{"compound": "monoclinic hafnium dioxide", "system": "tin–tantalum complex (Sn_{Hf}–Ta_{Hf}), net charge +1 e", "method": "r²SCAN", "mean Bader charge on 2 O atoms at 3.1 Å from the defect centre [e]": -1.31, "q_Bader(Hf) for one atom 3.2 Å from the defect center [e]": 2.66, "q_Bader(O) for one atom 3.2 Å from the defect center [e]": -1.30, "q_Bader(O) for one atom 3.7 Å from the defect center [e]": -1.32, "q_Bader(O) for one atom 3.8 Å from the defect center [e]": -1.34, "q_Bader(Hf) for one atom 4.4 Å from the defect center [e]": 2.65}